LAK on r2SCAN geometries predicts that an H atom (neighbours Zn at 1.69 Å (which has 4 O), In at 1.78 Å (4 O); nearest O at 2.60 and 2.62 Å) at an O vacancy holding one H (charge 0; as H on metal; the missing O was bonded to 2 In, 1 Ga and 1 Zn; nearest metals In at 2.1 Å, Zn at 2.2 Å, In at 2.3 Å, Ga at 3.2 Å and Ga at 3.4 Å) in amorphous InGaZnO4 (cooled at 270 K/ps) (remark: a learned potential made the glass; it may ionize in a larger cell; this form is never the stable one in HSE06) has a spin-up minus spin-down s-electron count in the atomic PAW sphere of 0.014 electrons.